Q: What does HLE17 give for Cu2CdSiSe4 (I-42m)?
A: The conduction-band effective mass is 0.15 m_e.

Task: estimate the PBEsol result for V₃Mo (Immm, no. 71).
Answer: bulk modulus B0 216 GPa

Task: estimate the r2SCAN+rVV10 result for Zr2SnS6 (C2/m).
Answer: harmonic mean of the directional hole effective masses 0.920 m_e

Q: What does r2SCAN give for KBeP (P6₃/mmc, no. 194)?
A: The a is 3.739 Å, the lattice parameter c is 10.30 Å, the crystallographic density Dx is 2.105 g/cm^3 and the mean distance to the closest neighbouring atom is 2.560 Å.

Task: estimate the r2SCAN result for Fe₅Ga (Cmmm, no. 65) (biaxial ε∥ = +1.6%, (001) plane).
Answer: electronic density of states near the Fermi level (within about 0.2 eV) 0.558 states/eV per atom, spin polarisation near the Fermi level -36.45 %, largest on-site spin moment 2.823 Bohr magnetons, total energy per atom referenced to zero strain 2.580 meV/atom and half-trace of the in-plane stress tensor (compression negative) 1.950 GPa

Task: estimate the r2SCAN+rVV10 result for Zn₂TeS (P1, no. 1) (remark: doubtful: it includes the strain energy of another functional's geometry).
Answer: excess enthalpy over a mechanical mixture of R3̄m ZnTe and R3̄m ZnS 21.2 meV/atom

Task: estimate the r2SCAN result for Mn2CoZn (P4mm) (at 2.5 GPa).
Answer: volume 13.1 Å3/atom

Task: estimate the mBEEF result for Zr₂Ir₃Al₂ (R3̄m, no. 166).
Answer: volume 17.1 Å3/atom